B/1H-WS2 (one B atom, pristine free-standing monolayer) was studied in r2SCAN+rVV10 (remark: not checked against measurements), where its further energy gain over its best ordinary site (at a site where it displaces an atom of the sheet, at coarser settings) equals 1.25 eV.